At the DFT (PBEsol) level, CaZn3O4 (space group P-43m) shows an electron effective mass of 0.25 electron masses.